First-principles data

Task: estimate the r²SCAN+rVV10 result for W_4/TiN(111)-Ti (clean surface, Ti-terminated) (prior to any reaction with the substrate) (remark: this method missed its lab check; the program warned about an electronic state; the slab's magnetism may be an artefact).
Answer: energy of the heaped or upright form less the flat-lying form 1.44 eV

Q: What does DFT (PBEsol) give for W_3 on α-cristobalite SiO2(101) with 4.9 F/nm² (prior to any reaction with the substrate) (remark: the same calculation in r2SCAN+rVV10 missed its lab check; a much lower form may have been missed; rests on an intact structure that is metastable against reacting with the surface; the flat form isn't level)?
A: The energy of the heaped or upright form less the flat-lying form is 1.02 eV.